scalar-relativistic r2SCAN gives an isolated Se⁰–Kr⁰ atom pair (lowest electronic state found, positive when Kr carries the partial positive charge) an electric dipole moment μ(r = 3.5 Å) of 0.30 D.
ωB97M-V without VV10//ωB97X-D3(BJ) predicts that gaseous BF(OH) (name: fluoro(hydroxo)boron) has a μ of 2.08 D.
PBE0-D3(BJ) predicts that gaseous Al(EtCp)Cl2 has a dipole moment μ of 4.23 D, a HOMO energy level of -7.23 eV, a theoretical frontier orbital energy gap of 6.43 eV, a zero-point energy, E_ZPE of 378.9 kJ mol⁻¹ and a S⦵ at 298 K of 441 J/(mol K).
PBE0-D3(BJ) gives gaseous YCl3(CO) an electric dipole moment of 1.48 D, a HOMO energy level of -8.94 eV, a theoretical E_LUMO − E_HOMO of 6.01 eV, an E_ZPVE of 26.1 kJ mol⁻¹, a standard absolute molar entropy, 298 K of 411 J/(mol K) and a strongest IR band position (harmonic) of 375 cm^-1.